DFT results

Zr3AuZn8 (space group R3m) by r²SCAN => mean Bader charge (Zr) 1.24 e, mean Bader charge (Au) -0.90 e, mean Bader charge (Zn) -0.35 e
YMgAl3 (space group Cmcm) by r²SCAN => mean Bader charge (Y) 1.41 e, mean Bader charge (Mg) 1.49 e, mean Bader charge (Al) -0.96 e